Compound	Symmetry	Theory	Remark	Calculated band gap [eV]
orthorhombic Cr2FeAl	Pmmm	mTASK	doubtful	0.00